## CoFe2Ni3Pt6 (space group C2/m)
EAM (force field) results
transverse sound velocity vt of the polycrystalline aggregate: 1.857 km/s
elastic Debye temperature θD: 267.4 K

## W5TiN6 (space group P3m1)
DFT-r2SCAN results
electronic DOS in a window of about ±0.4 eV centered on the Fermi energy: 0.556 states/eV per atom